Simulation summary

Al2Au2CaSr (P-3m1, no. 164) by HSE06 hybrid DFT -> calculated band gap Eg 0.0 eV
RbH2SI (Pmma) by PET-OMat-S (machine-learned potential) -> heat of formation -0.7 eV/atom
ReB2 (rhenium diboride) (R-3m, no. 166), (10-10)-plane biaxial strain: -0.8% by PET-OMAD-S (machine-learned potential) (remark: without LO-TO splitting) -> highest Γ-point phonon frequency 943 1/cm
AuK5O2S (P4/mmm, no. 123) by HSE03+SOC -> calculated minimum direct band gap 2.481 eV, reciprocal of the direction-averaged inverse hole effective mass 2.433 m_0, Hill shear modulus 12.43 GPa, polycrystalline Young's modulus (Hill) 32.31 GPa, C11 49.11 GPa, C12 7.99 GPa